Calculated properties

| crystal | symmetry | system | method | remark | result |
|---|---|---|---|---|---|
| all-amorphous Al<sub>2</sub>O<sub>3</sub>-on-In<sub>3</sub>GaZn<sub>2</sub>O<sub>8</sub> stack | - | In atom (bonded to 4 O at 2.06 to 2.35 Å and 1 C at 2.17 Å; bonded to the added C; 0.8 Å into the amorphous In3GaZn2O8 from the interface) at C on O's site with added H (charge +5; 0.7 Å into the amorphous In3GaZn2O8 from the interface) in a stack | PBEsol ΔSCF on HSE06 geometries | atoms' shifts narrowly missed their lab check; one small model of the interface; includes a wider rearrangement of the stack; an unsure alignment; atoms move off their sites | core-level shift (CLS) of In 3d from its mean binding energy inside the pristine (defect-free) amorphous In<sub>3</sub>GaZn<sub>2</sub>O<sub>8</sub> 0.66 eV; initial-state term of the In 3d XPS chemical shift, measured from the mean peak position within the amorphous In<sub>3</sub>GaZn<sub>2</sub>O<sub>8</sub> layer of the model without the defect 0.67 eV; final-state term in ΔE<sub>B</sub>(In 3d), taking the interior mean of the defect-free amorphous In<sub>3</sub>GaZn<sub>2</sub>O<sub>8</sub> as zero -0.01 eV |
| amorphous indium-zinc oxide (1:3 In:Zn) | - | In atom (neighbours O at 2.07, 2.12 and 2.17 Å; H at 1.73 Å; nearest metal Zn at 3.23 Å; 1.73 Å from the defect) at an O vacancy holding one H (charge -1; as H on metal; the missing O was bonded to 3 In and 1 Zn; nearest metals Zn at 1.8 Å, In at 1.9 Å, Zn at 2.0 Å, In at 2.8 Å and In at 3.7 Å) | LAK ΔSCF on r²SCAN geometries | not checked against measurements; a learned potential made the glass; it may ionize in a larger cell; metals trap two of the electrons, and in HSE06 such forms are almost never as stable as charge +1; includes a lasting rearrangement of the glass; without the cell's charged background, about 0.2 eV higher per unit of positive charge | In 3d binding energy relative to the average for indium in the defect-free film -0.37 eV |
| ZB indium phosphide | - | complex of P on the In site and a substitutional Si impurity at the In site, charge +1, atom: In with 4 P at 2.54 to 2.64 Å, 4.1 Å from the defect | PBEsol ΔSCF on r²SCAN geometries | such values missed their lab check, which had only other elements; one k-point can split like atoms by about 0.3 eV | E<sub>B</sub>(In 3d) − E<sub>B</sub>(In 3d, perfect crystal) 0.41 eV |
| amorphous indium-zinc oxide (1:2 In:Zn) | - | In atom (with a share of the trapped electrons; neighbours O at 2.06, 2.09 and 2.31 Å; nearest metal Zn at 2.56 Å; 3.11 Å from the defect) at interstitial H (charge -1; as a hydroxyl; nearest metals Zn at 2.5 Å, Zn at 2.7 Å, In at 2.8 Å, Zn at 2.8 Å and In at 3.1 Å) | LAK ΔSCF on r²SCAN geometries | not checked against measurements; a learned potential made the glass; it may ionize in a larger cell; metals trap two of the electrons, and in HSE06 such forms are almost never as stable as charge +1; includes a lasting rearrangement of the glass; without the cell's charged background, about 0.2 eV higher per unit of positive charge | In 3d binding energy relative to the average for indium in the defect-free film -0.98 eV |
| In-Ga-Zn oxide (amorphous, 10:1:1 metal atomic ratio) | - | In atom (neighbours O at 2.05, 2.07, 2.08 and 2.13 Å; nearest metal In at 3.19 Å; 2.28 Å from the defect) at an O vacancy (charge +2; the missing O was bonded to 4 In; nearest metals In at 2.3 Å, In at 2.5 Å, In at 2.5 Å, In at 3.1 Å and In at 3.6 Å) | r²SCAN ΔSCF | not checked against measurements; a learned potential made the glass; without the cell's charged background, about 0.2 eV higher per unit of positive charge | In 3d binding energy relative to the average for indium in the defect-free film 0.70 eV |
| a-SiO<sub>2</sub> on a-InGaZnO<sub>4</sub> (model 2) | - | In atom (bonded to 5 O at 2.05 to 2.23 Å and 1 F at 2.20 Å; bonded to the added F; 2.6 Å into the amorphous InGaZnO4 from the interface) at an O vacancy with added F (charge +1; 3.5 Å into the amorphous InGaZnO4 from the interface) in a stack | HSE06 ΔSCF | atoms' shifts narrowly missed their lab check; one small model of the interface | core-level shift (CLS) of In 3d from its mean binding energy inside the pristine (defect-free) amorphous InGaZnO<sub>4</sub> 0.78 eV |
| diamond-cubic Ge | Fd-3m | In on Ge's site next to N on Ge's site, at the measured lattice, charge 0, atom: In with 1 N at 2.34 Å and 3 Ge at 2.60 to 2.61 Å, part of the defect | PBEsol ΔSCF on r²SCAN geometries | such values missed their lab check, which had only other elements; one k-point can split like atoms by about 0.3 eV; less sure, as charge may have moved towards the hole | In 3d binding energy minus that of indium substituting for germanium in charge state -1 0.68 eV |
| In-Ga-Zn oxide (amorphous, 3:1:2 metal atomic ratio) | - | In atom (neighbours O at 2.05, 2.08, 2.09, 2.14 and 2.29 Å; nearest metal Ga at 3.03 Å; 2.59 Å from the defect) at an O vacancy (charge +2; the missing O was bonded to 1 In, 1 Ga and 1 Zn; nearest metals Zn at 1.8 Å, Ga at 2.0 Å, In at 2.6 Å, In at 3.3 Å and In at 3.4 Å) | LAK ΔSCF on r²SCAN geometries | not checked against measurements; a learned potential made the glass; the structure isn't a minimum in HSE06; without the cell's charged background, about 0.2 eV higher per unit of positive charge | In 3d binding energy relative to the average for indium in the defect-free film 0.30 eV |
| amorphous indium-gallium oxide (2:1 In:Ga) | - | In atom (with a share of the trapped electrons; neighbours O at 2.10, 2.15, 2.24 and 2.41 Å; nearest metal In at 2.81 Å; 2.6 Å from the defect) at interstitial H (charge -1; as a hydroxyl; nearest metals Ga at 2.4 Å, In at 2.5 Å, In at 2.6 Å, In at 2.6 Å and In at 2.9 Å) | r²SCAN ΔSCF | not checked against measurements; a learned potential made the glass; it may ionize in a larger cell; metals trap two of the electrons, and in HSE06 such forms are almost never as stable as charge +1; without the cell's charged background, about 0.2 eV higher per unit of positive charge | In 3d binding energy relative to the average for indium in the defect-free film -0.68 eV |
| amorphous indium-zinc oxide (2:1 In:Zn) | - | In atom (neighbours O at 2.06, 2.07, 2.14, 2.19 and 2.23 Å; nearest metal Zn at 3.04 Å; 2.48 Å from the defect) at an O vacancy (charge +2; the missing O was bonded to 3 In; nearest metals In at 2.0 Å, In at 2.5 Å, In at 3.4 Å, In at 3.5 Å and In at 3.7 Å) | LAK ΔSCF on r²SCAN geometries | not checked against measurements; a learned potential made the glass; without the cell's charged background, about 0.2 eV higher per unit of positive charge | In 3d binding energy relative to the average for indium in the defect-free film 0.11 eV |
| In-Ga-Zn oxide (amorphous, 1:1:2 metal atomic ratio) | - | In atom (neighbours O at 2.07, 2.17, 2.40, 2.42 and 2.55 Å; H at 1.73 Å; nearest metal Zn at 3.21 Å; 1.73 Å from the defect) at an O vacancy holding two H (charge 0; as two H on metals; the missing O was bonded to 2 In and 2 Zn; nearest metals Zn at 1.8 Å, In at 2.2 Å, In at 2.4 Å, Zn at 2.6 Å and Ga at 3.3 Å) | HSE06 ΔSCF on r²SCAN geometries | not checked against measurements; a learned potential made the glass | In 3d binding energy relative to the average for indium in the defect-free film 0.08 eV |
| In-Ga-Zn oxide (amorphous, 3:2:1 metal atomic ratio) | - | In atom (neighbours O at 2.12, 2.12, 2.14, 2.18 and 2.19 Å; nearest metal In at 3.10 Å; 3.3 Å from the defect) at interstitial H (charge +1; as a hydroxyl; nearest metals In at 2.4 Å, In at 2.6 Å, Ga at 3.0 Å, In at 3.1 Å and In at 3.3 Å) | HSE06 ΔSCF on r²SCAN geometries | not checked against measurements; a learned potential made the glass; without the cell's charged background, about 0.2 eV higher per unit of positive charge | In 3d binding energy relative to the average for indium in the defect-free film 0.31 eV |
| amorphous InGaZnO<sub>4</sub> generated with a cooling rate of 3 K/ps | - | In atom (with a share of the trapped electrons; neighbours O at 2.17, 2.19, 2.23, 2.38 and 2.50 Å; nearest metal In at 2.86 Å; 1.93 Å from the defect) at an O vacancy holding one H (charge -1; as H on metal; the missing O was bonded to 2 In and 1 Zn; nearest metals In at 1.8 Å, In at 1.9 Å, Zn at 2.2 Å, Ga at 3.3 Å and Zn at 3.5 Å) | HSE06 ΔSCF on r²SCAN geometries | not checked against measurements; a learned potential made the glass; it may ionize in a larger cell; metals trap two of the electrons, and in HSE06 such forms are almost never as stable as charge +1; without the cell's charged background, about 0.2 eV higher per unit of positive charge | In 3d binding energy relative to the average for indium in the defect-free film -0.62 eV |
| amorphous In-Ga oxide (In:Ga = 3:1) | - | In atom (neighbours O at 2.09, 2.14, 2.21, 2.24 and 2.28 Å; H at 1.84 Å; nearest metal Ga at 3.09 Å; 1.84 Å from the defect) at an O vacancy holding two H (charge 0; as two H on metals; the missing O was bonded to 3 In and 1 Ga; nearest metals In at 2.1 Å, Ga at 2.2 Å, In at 2.3 Å, In at 2.4 Å and In at 3.3 Å) | LAK ΔSCF on r²SCAN geometries | not checked against measurements; a learned potential made the glass | In 3d binding energy relative to the average for indium in the defect-free film -0.36 eV |
| all-amorphous Al<sub>2</sub>O<sub>3</sub>-on-InGaZn<sub>4</sub>O<sub>7</sub> stack | - | added In atom (bonded to 4 O at 2.01 to 2.09 Å; 0.9 Å into the amorphous Al2O3 from the interface) at In on Al's site (charge 0; 0.9 Å into the amorphous Al2O3 from the interface) in a stack | r²SCAN ΔSCF on HSE06 geometries | atoms' shifts narrowly missed their lab check; one small model of the interface; includes this model's interface dipole | core-level shift (CLS) of In 3d from its mean binding energy inside the pristine (defect-free) amorphous InGaZn<sub>4</sub>O<sub>7</sub> 0.17 eV |
| amorphous indium-gallium oxide (1:1 In:Ga) | - | In atom (with a share of the trapped electrons; neighbours O at 2.18, 2.19, 2.22, 2.31 and 2.49 Å; nearest metal Ga at 2.79 Å; 4.82 Å from the defect) at an O vacancy holding one H (charge -1; as H on metal; the missing O was bonded to 1 In and 2 Ga; nearest metals Ga at 1.7 Å, In at 2.0 Å, Ga at 3.0 Å, Ga at 3.5 Å and Ga at 3.5 Å) | HSE06 ΔSCF on r²SCAN geometries | not checked against measurements; a learned potential made the glass; it may ionize in a larger cell; metals trap two of the electrons, and in HSE06 such forms are almost never as stable as charge +1; includes a lasting rearrangement of the glass; without the cell's charged background, about 0.2 eV higher per unit of positive charge | In 3d binding energy relative to the average for indium in the defect-free film -0.65 eV |
| all-amorphous HfO<sub>2</sub>-on-InGaZnO<sub>4</sub> stack | - | In atom (bonded to 3 O at 2.30 to 2.34 Å; 2.8 Å from the defect's centre; 0.1 Å into the amorphous InGaZnO4 from the interface) at an O vacancy (charge 0; 1.9 Å into the amorphous HfO2 from the interface) in a stack | r²SCAN ΔSCF on HSE06 geometries | atoms' shifts narrowly missed their lab check; one small model of the interface; includes a wider rearrangement of the stack; atoms move off their sites; the carrier is trapped on other atoms nearby | core-level shift (CLS) of In 3d from its mean binding energy inside the pristine (defect-free) amorphous InGaZnO<sub>4</sub> -0.87 eV |
| amorphous In-Ga-Zn oxide (In:Ga:Zn = 2:1:2) | - | In atom (with a share of the trapped electrons; neighbours O at 2.22, 2.26, 2.32 and 2.35 Å; nearest metal Zn at 2.97 Å; 1.72 Å from the defect) at an O vacancy (charge 0; the missing O was bonded to 3 In and 1 Zn; nearest metals In at 1.7 Å, Zn at 1.8 Å, In at 2.1 Å, In at 2.6 Å and Zn at 3.5 Å) | HSE06 ΔSCF on r²SCAN geometries | not checked against measurements; a learned potential made the glass | In 3d binding energy relative to the average for indium in the defect-free film -0.12 eV |
| wurtzite GaN | P63mc | In on Ga's site next to a vacancy of N, charge +3, atom: In with 3 N at 2.05 to 2.07 Å, part of the defect | PBEsol ΔSCF on r²SCAN geometries | such values missed their lab check, which had only other elements; less sure, as charge may have moved towards the hole | In 3d binding energy minus that of indium substituting for gallium in charge state 0 1.81 eV |
| all-amorphous Al<sub>2</sub>O<sub>3</sub>-on-InGaZnO<sub>4</sub> stack | - | In atom (bonded to 5 O at 2.04 to 2.46 Å; 2.9 Å from the defect's centre; 1.0 Å into the amorphous InGaZnO4 from the interface) at an O vacancy with added H (charge +3; 1.6 Å into the amorphous InGaZnO4 from the interface) in a stack | r²SCAN ΔSCF on HSE06 geometries | atoms' shifts narrowly missed their lab check; one small model of the interface; includes a wider rearrangement of the stack; an unsure alignment; atoms move off their sites; the passivant doesn't stay bonded at the defect | In 3d core-level shift relative to the same atom in the defect-free structure 0.56 eV |
| In-Ga-Zn oxide (amorphous, 5:1:3 metal atomic ratio) | - | In atom (neighbours O at 2.06, 2.09, 2.15 and 2.19 Å; H at 1.84 Å; nearest metal Zn at 3.15 Å; 1.84 Å from the defect) at an O vacancy holding two H (charge 0; as two H on metals; the missing O was bonded to 2 In and 2 Zn; nearest metals In at 2.1 Å, Zn at 2.3 Å, In at 2.4 Å, Zn at 2.6 Å and Zn at 3.7 Å) | r²SCAN ΔSCF | not checked against measurements; a learned potential made the glass | In 3d binding energy relative to the average for indium in the defect-free film -0.13 eV |
| all-amorphous HfO<sub>2</sub>-on-In<sub>3</sub>GaZn<sub>2</sub>O<sub>8</sub> stack | - | In atom (bonded to 5 O at 2.09 to 2.17 Å; 2.3 Å from the defect's centre; 1.8 Å into the amorphous In3GaZn2O8 from the interface) at an O vacancy (charge +2; 0.4 Å into the amorphous HfO2 from the interface) in a stack | PBEsol ΔSCF on HSE06 geometries | atoms' shifts narrowly missed their lab check; one small model of the interface; includes a wider rearrangement of the stack; atoms move off their sites | In 3d core-level shift relative to the same atom in the defect-free structure 0.41 eV; initial-state contribution to the In 3d core-level shift relative to the same atom without the defect 0.41 eV; final-state relaxation contribution to the In 3d BE shift vs. the same atom with no defect 0.00 eV |
| In-Ga-Zn oxide (amorphous, 4:1:1 metal atomic ratio) | - | In atom (neighbours O at 2.10, 2.14, 2.32, 2.33 and 2.44 Å; H at 1.85 Å; nearest metal In at 3.15 Å; 1.85 Å from the defect) at an O vacancy holding one H (charge +1; as H on metal; the missing O was bonded to 3 In; nearest metals In at 2.1 Å, In at 2.3 Å, In at 2.5 Å, In at 3.1 Å and In at 3.2 Å) | HSE06 ΔSCF on r²SCAN geometries | not checked against measurements; a learned potential made the glass; without the cell's charged background, about 0.2 eV higher per unit of positive charge | In 3d binding energy relative to the average for indium in the defect-free film 0.30 eV |
| amorphous indium-gallium oxide (1:2 In:Ga) | - | In atom (with a share of the trapped electrons; neighbours O at 2.08, 2.23, 2.41 and 2.45 Å; nearest metal Ga at 2.70 Å; 1.87 Å from the defect) at an O vacancy (charge 0; the missing O was bonded to 1 In and 2 Ga; nearest metals Ga at 1.5 Å, In at 1.9 Å, Ga at 2.4 Å, In at 3.2 Å and Ga at 3.6 Å) | LAK ΔSCF on r²SCAN geometries | not checked against measurements; a learned potential made the glass | In 3d binding energy relative to the average for indium in the defect-free film -0.03 eV |